Compound & Space group & System & Functional & Remark & Result \\
\hline
sapphire (alumina) & - & Zn–F defect pair (Zn$_{\mathrm{Al}}$–F$_{\mathrm{O}}$), charge -1, spin 1/2, about C1 symmetry, nucleus: Al with 5 O at 1.83 to 2.00 Å, 3.27 Å from the atom with the most spin & HSE & this charge is never the stable one; the isotropic part lacks core polarization & smallest-magnitude principal value of the ²⁷Al hyperfine tensor 383 MHz; aluminum-27 A-tensor principal value ranked second by magnitude 383 MHz; largest-magnitude principal component of A(²⁷Al) 434 MHz \\
unstrained Si$_{0.75}$Ge$_{0.25}$(001) with an overlayer of SiO$_{2}$ & - & Ge atom (bonded to 3 Si at 2.38 to 2.48 Å; 0.0 Å from the defect's centre; 0.4 Å into the Si0.75Ge0.25 from the interface) at a Ge dangling bond (backed by three Si) (charge -1; 0.4 Å into the Si0.75Ge0.25 from the interface) in a stack & HSE06 ΔSCF & atoms' shifts narrowly missed their lab check; one small model of the interface; the alloy is an ordered stand-in & Ge 2p core-level shift (CLS) referenced to the same atom in the defect-free cell -1.58 eV \\
bare zinc-blende ZnS(110) & - & C atom (bonded to H and 2 C; one of 3 alike) of intact adsorbed pyridine, coverage 0.82 per nm² & HSE06 ΔSCF on r²SCAN+rVV10 geometries & not checked against measurements; less sure, as electrons probably drifted into a level that the hole pulls down & core-level C 1s binding-energy shift relative to C bonded to H and 2 C in gaseous pyridine, a mean over 3 such atoms 0.03 eV \\
wet-etch step in which aqueous OH⁻ breaks the Si-O bond of the SiO$_{2}$ cluster model SiF$_{3}$-OSi(OH)$_{3}$ & - & 4 further explicit waters, etchant at 1 mol/L, associative path & ωB97M-V/C-PCM//B3LYP-D4 & this method missed its lab check; the vibrations don't confirm a saddle & ΔG of TS1 for Si-O bond formation at 25 °C with respect to the separate reactants -25.2 kJ mol⁻¹ \\
an extra S atom in amorphous WSi2 & - & in one cell, at the highest saddle of the easiest endless path, with nearby atoms Si 2.11, Si 2.13, W 2.31 Å away, without zero-point energy & r²SCAN & not checked against measurements; a most stable site has a host atom moved to another place, and a lower one may have been missed; for H in metallic glasses such barriers are mostly above the measured ones; a learned potential made the glass & diffusion energy barrier 3.35 eV \\
amorphous In-Ga oxide (In:Ga = 1:2) & - & O atom (neighbours Ga at 1.86 Å (which has 5 O), Ga at 1.90 Å (5 O), In at 2.09 Å (5 O)), defect-free, quenched sample 8, 1 eV broadening, energy scale calibrated to ZnO's measured peak & r²SCAN with half a core hole & such values missed their lab check; a learned potential made the glass & O K-edge XANES onset energy at σ = 0.25 Mb 532.53 eV; intensity-weighted mean energy of the O K-edge absorption (528–548 eV) 539.35 eV; O K-edge XAS peak position (1st of 5 peaks) 534.2 eV; energy position of oxygen K-edge XANES peak 2 of 5 536.4 eV; O K-edge absorption peak energy (3rd of 5 peaks) 540.2 eV; E$_{peak}$ (O K-edge XAS, peak 4 of 5) 542.3 eV \\
a-In–Ga–Zn–O with cation ratio In:Ga:Zn = 1:2:1 & - & O atom (neighbours Ga at 1.88 Å (which has 4 O), Zn at 2.00 Å (4 O), Zn at 2.06 Å (4 O), In at 2.37 Å (7 O)), defect-free, quenched sample 5 & r²SCAN & not checked against measurements; a learned potential made the glass & initial-state O 1s binding energy relative to the average for oxygen in the defect-free film -0.11 eV \\
monoclinic ZrO2 & P21/c & Al on Zr's site next to Si on Zr's site, charge -1, atom: Si with 4 O at 1.65 to 1.67 Å, part of the defect & PBEsol ΔSCF on r²SCAN geometries & such values missed their lab check; the frozen core may make Si's shifts 10 to 20% too large & Si 2p core-level binding energy shift relative to substitutional Si on the Zr site in charge state 0 -0.60 eV \\
Ir(111), with a quarter layer of O in fcc hollows (2×2) & - & band of the bend of CH bonded to two C and Ru (mixed with the skeletal bend at CH bonded to two C and Ru; the 6th highest in wavenumber of 6 such; 5 modes per cell) at the reacting site after the step RuCp2 → Ru(C5H5)* + C5H5*, 1.0 nm² cell & rev-vdW-DF2 & not checked against measurements; the product may have lower forms & out-of-plane IR intensity per cell 22 km/mol \\
gas-phase ion-pair formation e⁻ + Co(CO)2(NO)(PMe3) → Co(CO)(NO)(PMe3)⁻ + CO⁺ + e⁻ & - & - & r²SCAN-D4//ωB97X-D3(BJ) & not checked against measurements & thermochemical onset at 0 K 14.85 eV \\
CuAu-type In$_{0.5}$Ga$_{0.5}$As & - & Ag at the Ga position (Ag$_{\mathrm{Ga}}$), net spin 1 μB at charge -1 and 0 μB at charge -2 & HSE & such energies were too low in their lab check & vertical transition energy for radiative electron capture, initial charge state -1 0.05 eV; vertical electron photoionization energy of the defect in charge state -2 0.23 eV; vertical luminescence energy for valence-band hole capture, initial defect charge -2 0.40 eV; vertical optical transition energy for hole ionization at q = -1 0.58 eV \\
Ge(100)-(2×1) surface made up of H–Ge–Ge–OH dimers with all OH groups on one side of the row & - & band of the C-C stretch of CH3 bonded to C (mixed with the N-C stretch of CH3 bonded to N; N-C stretch of CH2 bonded to C and N; the 2nd highest in wavenumber of 3 such; one mode per cell) at the reacting site after the step O-H* + Hf(NEtMe)4 → O-Hf(NEtMe)3* + HNEtMe, 1.3 nm² cell & GGA-PBEsol & not checked against measurements; the product may have lower forms & out-of-plane IR intensity per cell 7.8 km/mol \\
exchange reaction RuH$_{2}$F$_{3}$(g) + AlH$_{3}$(g) → RuH$_{3}$F$_{2}$(g) + AlH$_{2}$F(g) & - & - & PBE0-D3(BJ)//ωB97X-D3(BJ) & not checked against measurements; a species has a lower, rearranged form; a species is a high-lying doublet, not what would really form & H(products) − H(reactants) at 298 K -312.4 kJ mol⁻¹ \\
PtCl2(CO)2 adsorbed on Si-terminated PtSi(011) (axes b < a < c) precovered with 3.8 N(CH3)2 per nm² & - & 1.58 nm² cell & RPBE//rev-vdW-DF2 & the same calculation in rev-vdW-DF2 missed its lab check on clean surfaces; an adsorbed state may be short-lived; it may split as it lands; a pose with a barely broken bond is lower; it binds differently on the clean surface & ΔΔE_ads vs. clean surface (positive = weaker binding) 1.29 eV \\
HfZrO4 & Pc & N on O's site next to W on Hf's site, polar orthorhombic phase, Hf and Zr in alternate (001) planes, charge -1, spin 1, on the O site with 2 Hf and 2 Zr at a mean 2.19 Å, about C1 symmetry, nucleus: Zr with 7 O at 2.04 to 2.25 Å, 3.44 Å from the atom with the most spin & HSE & hardly checked against measurements for such a metal; the isotropic part is numerically unsure by about 3 MHz; the isotropic part lacks core polarization & A(⁹¹Zr) principal value (smallest in magnitude) -5.59 MHz; intermediate-magnitude principal value of the ⁹¹Zr hyperfine tensor -6.14 MHz; zirconium-91 principal hyperfine coupling (largest in magnitude) -6.75 MHz \\
the reaction Mo(PhEt)* → Mo(cyclo[C(CHCH3)CHCHCHCHCH])* + H* on Mo(321) & - & PhEt: ethylbenzene & harmonic transition-state theory on RPBE//rev-vdW-DF2 & an adsorbate's ring lies on the surface, and has nearly left its metal; the barrier may be too low, as DFT didn't follow the whole path & log10 k$_{fwd}$ (s⁻¹) at 200 °C 12.5; log10 k$_{fwd}$ (s⁻¹) at 300 °C 12.7; log10 k$_{fwd}$ (s⁻¹) at 400 °C 12.8 \\
C on Si's site with added H near the interface of nitrided SiO2 on the polar faces of 4H-SiC & - & 5.8 Å into the 4H-SiC from interface 1, the Si face, (0001), of 4H-SiC against nitrided SiO2 & HSE & one site in one model; not checked against measurements & passivation reaction energy referenced to H$_{2}$ molecules, with the Fermi level at midgap of 4H-SiC (negative = exothermic) 0.21 eV \\
single Fe adatom at a type-A step edge (square microfacet) of Ru(0001) & - & - & transition-state theory on PBEsol & the same calculation in r2SCAN+rVV10 missed its lab check on barriers & single-path hop rate of a step-attached adatom along the step foot at 25 °C 0.29 s⁻¹; single-path hop rate of a step-attached adatom along the step foot at 100 °C 140 s⁻¹; single-path hop rate of a step-attached adatom along the step foot at 250 °C 160000 s⁻¹; single-path hop rate of a step-attached adatom along the step foot at 400 °C 7.9e+06 s⁻¹ \\
HfSiO$_{4}$ (hafnium silicate) & I4$_{1}$/amd, tetragonal & P–B defect pair (P$_{\mathrm{Si}}$–B$_{\mathrm{Si}}$), charge -1, spin 1/2, about C1 symmetry, nucleus: O with 1 P at 1.60 Å and 2 Hf at 2.21 to 2.27 Å, 1.6 Å from the atom with the most spin & HSE & this charge is never the stable one & ¹⁷O A-tensor eigenvalue of smallest magnitude -15.8 MHz; oxygen-17 hyperfine interaction tensor eigenvalue with the middle absolute value -16.2 MHz; largest-magnitude principal value of the ¹⁷O hyperfine tensor -29.7 MHz; core contribution to the ¹⁷O Fermi contact term 2.88 MHz \\
TiTaN$_{2}$ & I4$_{1}$/amd, tetragonal & interstitial F diffusion, in the fastest direction, nearly isotropic, under 1 bar of F2, as if the solution stayed dilute and no compound formed & r²SCAN+rVV10 + harmonic transition-state theory on rescaled r²SCAN geometries and vibrations & not checked against measurements; the real crystal is probably full of vacancies, unlike this ideal one & base-10 logarithm of the permeability in atoms per meter per second at 100 °C -11.7; base-10 logarithm of the permeability in atoms per meter per second at 400 °C 1.6; base-10 logarithm of the permeability in atoms per meter per second at 800 °C 7.8 \\
gas-phase adduct of WBr5 with CH3OH preceding protonolysis to W(CH3O)Br4 and HBr & - & doublet & PBE0-D3(BJ)//ωB97X-D3(BJ) & not checked against measurements; strong spin-orbit coupling is left out & enthalpy relative to the separated reactants at 298 K -68.3 kJ mol⁻¹ \\
decomposition of Si$_{3}$H$_{8}$* to SiH$_{3}$SiHSiH$_{3}$* + H* over silicon-terminated TaSi$_{2}$(10$\bar{1}$2) with preadsorbed bromine (7.9 atoms/nm²) & - & 1.53 nm² cell & RPBE//rev-vdW-DF2 & the surface itself rearranges; an adsorbed state may be short-lived; it may split as it lands; the layer has a lower arrangement that the search missed; the layer rearranges into a higher form than its reference, and a lower one may exist; may include a further rebuilding of the surface; only an estimate, as no saddle converged; the reactant is unbound in this method, so this means little & E$_{TS}$ − E$_{IS}$, with the adsorbed reactant as initial state 2.75 eV \\
diamond (carbon) & - & substitutional Cr dopant (Cr$_{\mathrm{C}}$), charge 0, spin 1, about Td symmetry, nucleus: C with 4 C at 1.54 Å, 3.56 Å from the atom with the most spin, mean of 6 alike & r²SCAN on HSE06 geometries & - & spin density integrated over the atom's Voronoi cell 0.000 electrons \\
otherwise clean InP(111)A-2×2 & - & reaction H2(g) + CH3* → H* + CH4(g) (exchange with a surface group; the molecule's H atom bonds to the surface group's C atom, and the rest of the molecule stays on the surface) at a surface In atom, a neighbouring P bears H, 1.80 nm² cell & rev-vdW-DF2//r²SCAN+rVV10 & not checked against measurements & energy barrier measured from the adsorbed state 1.25 eV; ΔE‡ measured from the infinitely separated reactants 1.21 eV; E$_{b}$,rev referenced to the adsorbed products 1.71 eV; E$_{a}$,overall incl. desorption (largest energy increase from any state to a later one) 1.25 eV \\